DFT results

orthorhombic CaPbSn2O6 [Amm2], neutral oxygen self-interstitial, 30-atom supercell, referenced to the pure elements
functional: hybrid DFT (HSE06)
formation energy: 1.00 eV

orthorhombic ordered In0.5Ga0.5P0.25As0.75 [Fmm2], neutral missing gallium atom, 32-atom supercell, referenced to the pure elements
functional: r²SCAN+rVV10
remark: doubtful: it includes the strain energy of another functional's geometry
formation energy: 3.81 eV

cubic AuCu7 [Fm-3m], neutral missing gold atom, 32-atom supercell, Cu-rich conditions
functional: hybrid DFT (HSE06)
remark: doubtful: it includes the strain energy of another functional's geometry
formation energy: 1.14 eV

monoclinic ordered W1.5Mo0.5C [P2/m], neutral missing carbon atom (site 2 of 4), 36-atom supercell, referenced to the pure elements
functional: DFT (r2SCAN)
formation energy: 0.71 eV